DFT results

We ran DFT-HSE06 on tetragonal Pt2 Si1 (I4/mmm) (+1% uniaxial strain along [110]) and found that its computed band gap is 0.00 eV. When trigonal In2 S1 Se2 (P-3m1) is calculated with HSE06+D3(BJ), the computed band gap is 0.89 eV. When trigonal Nb1 Se6 Sn3 Te2 (P3m1) is calculated with optPBE-vdW, the computed band gap is 0.00 eV. When tetragonal Cd1 Pb4 S5 (I4) is calculated with DFT-HSE06, the computed band gap is 1.50 eV.